formula & system & functional & remark & initial-state O 1s binding energy relative to the average for oxygen in the defect-free film [eV] & O 1s binding energy shift in the initial-state approximation, relative to the same atom without the defect [eV] \\
\hline
amorphous InGaZnO$_4$ & O atom (bonded to 1 In, 1 Ga and 1 Zn; 3.25 Å from the defect) at an O vacancy (charge +2; the missing O was bonded to 1 In, 1 Ga and 2 Zn; nearest metals Ga at 2.0 Å, Zn at 2.1 Å, Zn at 2.2 Å, In at 2.4 Å and Ga at 3.5 Å) & DFT-r2SCAN & not checked against measurements; a learned potential made the glass; without the cell's charged background, about 0.2 eV higher per unit of positive charge; with the core hole its sign may differ & -0.81 & 0.15 \\